[DFT (LDA)] Cd₅ZnS₅Se (space group R3), Te_{S} center (site 3 of 3), 1 of 10 replaced (remark: doubtful: it includes the strain energy of another functional's geometry): ΔE_sub = 1.00 eV
[r2SCAN+SOC] TaW (space group P4/nmm), Sc_{Ta} center, 1 of 16 replaced (remark: doubtful: it includes the strain energy of another functional's geometry): ΔE_sub = 1.26 eV
[MACE-MPA-0 (machine-learned potential)] Cr₅BSi₃ (space group P6₃/mcm), Al_{Si} center, 1 of 12 replaced: ΔE_sub = 0.55 eV
[DFT (r2SCAN)] Sc₃Ni₄Ge₄ (space group Immm), Si_{Ge} center (9-fold site), 1 of 12 replaced: ΔE_sub = -0.06 eV